With HSE06-D3(BJ) on r2SCAN+rVV10 geometries, we obtain for a lone NH₃ molecule on free-standing 2D h-BN with an 16-atom vacancy of four rings in a pyrene arrangement, the pore rim of 10 atoms each carrying one H (through-sheet diffusion saddle point, relaxed defect differs above and below, one side chosen as upper) a calculated HOMO–LUMO gap at the Γ point in a periodic sheet of 122 atoms of 5.64 eV.